DFT results

Formula	Symmetry	Method	Mean atomic volume [Å³/atom]
Ir2 Ni1 W1	P4/mmm	r²SCAN+rVV10	14